crystal  symmetry  case  method  remark  surface energy γ [J/m2]
Pt4ZnAl3 intermetallic  I4/mmm  (100) face, 8.0 Å thick film  PBEsol  -  1.62
titanium vanadium oxide TiVO4  Pmc21  (010) face, 8.7 Å thick film  r2SCAN  -  1.50
(110) ordered Hf0.5Ti0.5Si2 surface  F222  6.3 Å thick film  r2SCAN  doubtful: it includes the strain energy of another functional's geometry  2.19
Ag8In3 intermetallic  C2/m  (110) face, 3.7 Å thick film  HISS  doubtful: it includes the strain energy of another functional's geometry  0.88
cerium nickel phosphide CeNi2P2  I4/mmm  (100) face, 3.9 Å thick film  PET-OMat-S (machine-learned potential)  -  1.33
magnesium zirconium antimonide MgZrSb2  P-3m1  (10-10) face, 10.6 Å thick film  PBEsol  -  0.87
(10-11) Mn surface  R-3m  10.6 Å thick film  PBEsol  doubtful  3.18
TaNbNi intermetallic  Fmmm  (110) face, 6.3 Å thick film  PET-OMat-S (machine-learned potential)  -  2.53
La5Pt2 intermetallic  C2/c  (001) face, 7.2 Å thick film  r2SCAN  -  0.88
potassium bromide KBr2  C2/m  (010) face, 7.4 Å thick film  PBEsol  -  0.12
CaGa4 intermetallic  I4/mmm  (100) face, 8.6 Å thick film  HSE06  doubtful: it includes the strain energy of another functional's geometry  0.69
Cu4Zn4Al  I4/mmm  (100) surface, 7.8 Å film  PBEsol+D3(BJ)  doubtful: it includes the strain energy of another functional's geometry  2.31
hafnium oxide HfO2  C2/m  (001) face, 8.1 Å thick film  TM  doubtful: it includes the strain energy of another functional's geometry  1.56
FeRh2Pt  I-4m2  (100) surface, 5.7 Å film  vdW-DF2  doubtful: it includes the strain energy of another functional's geometry  1.66
Mo2RuNi intermetallic  I4/mmm  (100) face, 7.6 Å thick film  HSE06  doubtful: it includes the strain energy of another functional's geometry  3.13
copper oxide Cu2O3  Fdd2  (010) face, 5.9 Å thick film  SevenNet-l3i5 (machine-learned potential)  -  0.89